- YTiSbO₆ (P312, trigonal): DFT-HSE06 computed Eg (direct) 4.79 eV, computed band-gap energy (incl. SOC) 4.64 eV